Computed values

formula; symmetry; system; theory; remark; result
Sc6As2P3S; P-1; Y substituting for Sc (next to 1 As, 3 P and 2 S), 1 in 18; DFT-r2SCAN; -; "unit-cell edge length a 3.797 angstrom; unit-cell parameter b 7.607 angstrom; lattice constant c 8.503 angstrom; doped-site bond distance d_avg, averaged over the 6 nearest neighbours 2.753 angstrom; relative change in volume per atom 1.171 %"
ZrAu₃Al₂; P6₃/mmc, #194; -; DFT-r2SCAN; -; "unit-cell edge length a 4.421 angstrom; lattice constant c 12.43 angstrom"
Ti₅MnPt₆; Immm, #71; (001) slab, 5.9 Å thick film; DFT-r2SCAN; doubtful; total magnetic moment per atom 0.2 μ_B/atom
Fe2CoPd3; P4/mmm; (110) surface, 3.7 Å film; vdW-DF-C09; doubtful: it includes the strain energy of another functional's geometry; surface energy σ 2.4 J m-2